First-principles data

| crystal | symmetry | case | functional | remark | isotropic hyperfine parameter a(⁶⁹Ga) [MHz] | dipolar hyperfine coupling T(⁶⁹Ga) (A∥ = A_iso + 2T) [MHz] |
|---|---|---|---|---|---|---|
| wurtzite GaN | P63mc | Hg on Ga's site, charge +1, spin 1, about Cs symmetry, nucleus: Ga with 4 N at 1.93 to 1.96 Å, 3.92 Å from the atom with the most spin, mean of 2 alike | PBEsol on HSE06 geometries | the isotropic part lacks core polarization | -13.9 | 1.26 |